{"compound": "orthorhombic HfZrTi2As2", "space_group": "Cmcm", "method": "AM05", "density of states within about 0.4 eV of the Fermi energy [states/eV per atom]": 0.591}
{"compound": "Ga8C4S2TeSe", "space_group": "Imm2", "system": "on the lattice of Sc8C4S2TeSe", "method": "HSE06 hybrid DFT", "density of states within about 0.4 eV of the Fermi energy [states/eV per atom]": 0.131}
{"compound": "orthorhombic MnFeSn", "space_group": "Pnma", "system": "(001) plane strained biaxially by -3.6%, remaining dimensions unchanged", "method": "r2SCAN meta-GGA", "density of states within about 0.4 eV of the Fermi energy [states/eV per atom]": 0.551, "spin polarisation in the vicinity of the Fermi level [%]": -28.00, "max. atomic spin moment ms [Bohr magnetons]": 3.081}
{"compound": "Ti2Ag", "space_group": "Cmmm", "method": "r2SCAN meta-GGA", "density of states within about 0.4 eV of the Fermi energy [states/eV per atom]": 0.908, "spin polarisation in the vicinity of the Fermi level [%]": 20.73, "max. atomic spin moment ms [Bohr magnetons]": 1.076}
{"compound": "trigonal Al3HfRh8", "space_group": "P3m1", "method": "r2SCAN meta-GGA", "density of states within about 0.4 eV of the Fermi energy [states/eV per atom]": 0.794}
{"compound": "orthorhombic CaPbCu4O6", "space_group": "Pmm2", "method": "vdW-DF-cx", "density of states within about 0.4 eV of the Fermi energy [states/eV per atom]": 0.323}
{"compound": "cubic PtFe15", "space_group": "Pm-3m", "system": "uniaxial strain ∥ [001]: -1%", "method": "r2SCAN meta-GGA", "density of states within about 0.4 eV of the Fermi energy [states/eV per atom]": 0.605, "spin polarisation in the vicinity of the Fermi level [%]": -41.98, "max. atomic spin moment ms [Bohr magnetons]": 2.698}
{"compound": "tetragonal W2MnPtNi2", "space_group": "P4mm", "system": "-0.8% isotropic strain within the (100) plane", "method": "SOGGA", "density of states within about 0.4 eV of the Fermi energy [states/eV per atom]": 0.907, "max. atomic spin moment ms [Bohr magnetons]": 2.615}